First-principles data

At the PBE0-D3(BJ) level, gaseous BiBr (remark: spin-orbit coupling is treated only roughly) shows a molecular dipole of 2.63 D, an energy of the highest-lying occupied molecular orbital of -6.16 eV, a calculated HOMO/LUMO gap, ΔEH-L of 3.22 eV, a zero-point correction of 1.4 kJ/mol, a S° at T = 298 K of 266 J/(mol K) and a harmonic wavenumber of the strongest infrared band of 227 cm⁻¹.

According to ωB97X-D3(BJ), gaseous WO2(SiH2Cl)Cl has a μ_tot of 1.74 D.

According to ωB97M-V without VV10//ωB97X-D3(BJ), gaseous VBr3 (name: vanadium tribromide) has a μ_tot of 0.43 D.

According to PBE0-D3(BJ), gaseous HfEt4 has a molecular dipole of 0.00 D, an energy of the highest-lying occupied molecular orbital of -6.73 eV, a calculated HOMO/LUMO gap, ΔEH-L of 6.16 eV, a zero-point correction of 661.3 kJ/mol, a S° at T = 298 K of 564 J/(mol K) and a harmonic wavenumber of the strongest infrared band of 3020 cm⁻¹.